DFT results

When the gas-phase dissociative ionization e⁻ + AcOtBu → OtBu + CH3CO⁺ + 2 e⁻ (parent molecule: tert-butyl acetate) is calculated with B2GP-PLYP-D3(BJ)//ωB97X-D3(BJ) (remark: this method's mean absolute error is over its lab check's limit), the thermochemical onset at 0 K is 11.09 eV.

We ran r²SCAN-D4//ωB97X-D3(BJ) on the gas-phase dissociative electron attachment e⁻ + Ga(MeCp)Me2 → Ga(MeCp)Me⁻ (rearranged) + CH3 (remark: not checked against measurements) and found that its thermochemical onset at 0 K is 1.42 eV.

We ran ωB97M-V//ωB97X-D3(BJ) on the gas-phase dissociative ionization e⁻ + ZnEt2(NCMe) → ZnEt2⁺ + MeCN + 2 e⁻ (NCMe: acetonitrile) (remark: not checked against measurements) and found that its thermochemical onset at 0 K is 8.41 eV.

We ran PBE0-D3(BJ)//ωB97X-D3(BJ) on the reaction SiClBr2(g) + e⁻ → SiBr2⁺(g) + Cl(g) + 2e⁻ (remark: not checked against measurements) and found that its thermochemical onset at 0 K is 12.11 eV.

When the reaction Si5H12(g) + e⁻ → Si(SiH3)3⁺(g) + SiH3(g) + 2e⁻ is calculated with ωB97M-V//ωB97X-D3(BJ) (remark: not checked against measurements), the thermochemical onset at 0 K is 10.29 eV.

We ran ωB97M-V//ωB97X-D3(BJ) on the gas-phase dissociative electron attachment e⁻ + FeCl2(CO) → FeCl(CO) + Cl⁻ (remark: not checked against measurements) and found that its thermochemical onset at 0 K is 0.15 eV.

When the gas-phase reaction e + TaCl4(OH) → TaCl3(OH) + Cl⁺ + 2e is calculated with B2GP-PLYP-D3(BJ)//ωB97X-D3(BJ) (remark: not checked against measurements), the thermochemical onset at 0 K is 16.80 eV.

We ran CCSD(T)//ωB97X-D3(BJ) on ion-pair production in the gas phase (e + AlCl3(AsH3) → AlCl2(AsH3)⁺ + Cl⁻ + e) (remark: not checked against measurements) and found that its thermochemical onset at 0 K is 7.94 eV.

When the gas-phase dissociative ionization e⁻ + WO2(OMe) → WO(OMe)⁺ + O + 2 e⁻ is calculated with PBE0-D3(BJ)//ωB97X-D3(BJ) (remark: not checked against measurements; a ground state's spin is unsure), the thermochemical onset at 0 K is 14.80 eV.

We ran PBE0-D3(BJ)//ωB97X-D3(BJ) on the reaction CF3CN(g) + e⁻ → CF2CN⁺(g) + F(g) + 2e⁻ (parent molecule: trifluoroacetonitrile) and found that its thermochemical onset at 0 K is 14.39 eV.

We ran r²SCAN-D4//ωB97X-D3(BJ) on the gas-phase dissociative electron attachment e⁻ + Zr(NEt2)4 → Zr(NEt2)3 + NEt2⁻ (remark: not checked against measurements) and found that its thermochemical onset at 0 K is 2.86 eV.

We ran PBE0-D3(BJ)//ωB97X-D3(BJ) on the reaction TiCl2I(g) + e⁻ → TiClI⁺(g) + Cl(g) + 2e⁻ (remark: not checked against measurements) and found that its thermochemical onset at 0 K is 12.33 eV.